cubic yttrium(III) oxide in #206, H in an interstitial position (H_i), charge +1, atom: Y with 6 O at 2.22 to 2.36 Å and 1 H at 2.32 Å, 2.3 Å from the defect by HSE06 ΔSCF on r²SCAN geometries (remark: such values missed their lab check, which had only other elements) -> Y 3d binding energy shift with respect to the corresponding site in the pristine bulk 0.33 eV, Y 3d core-level binding energy shift relative to the average over Y sites in the perfect crystal 0.30 eV
diamond cubic silicon in #227, substitutional Y dopant (Y_Si), charge +1, atom: Y with 8 Si at 2.69 to 3.34 Å, part of the defect by r²SCAN ΔSCF (remark: such values missed their lab check, which had only other elements; one k-point can split like atoms by about 0.3 eV; less sure, as charge may have moved towards the hole) -> Y 3d core-level shift with respect to Y_Si in the -1 charge state 0.51 eV, final-state screening term in ΔEB(Y 3d) relative to Y_Si(q = -1) -0.06 eV
HZO in #7, Y dopant on a Zr site (Y_Zr), polar orthorhombic phase, Hf and Zr in alternate (001) planes, charge -1, atom: Y with 7 O at 2.15 to 2.35 Å, part of the defect by PBEsol ΔSCF on r²SCAN geometries (remark: such values missed their lab check, which had only other elements) -> Y 3d core-level shift with respect to Y_Hf in the -1 charge state 0.02 eV
anatase titania, Y-H pair (Y_Ti–H_i), charge 0, atom: Y with 6 O at 2.11 to 2.29 Å, part of the defect by r²SCAN ΔSCF (remark: such values missed their lab check, which had only other elements) -> Y 3d core-level shift with respect to Y_Ti in the -1 charge state 0.37 eV, initial-state component of the Y 3d XPS chemical shift, referenced to yttrium substituting for titanium in the -1 charge state 0.33 eV, final-state screening term in ΔEB(Y 3d) relative to Y_Ti(q = -1) 0.04 eV
non-crystalline Y2O3 layer over a non-crystalline SiO2 underlayer, Y atom (bonded to 6 O at 2.17 to 2.40 Å; 5.4 Å into the amorphous Y2O3 from the interface) in a stack by r²SCAN ΔSCF on HSE06 geometries (remark: atoms' shifts narrowly missed their lab check; one small model of the interface) -> ΔBE(Y 3d) vs. the amorphous Y2O3 interior mean -0.35 eV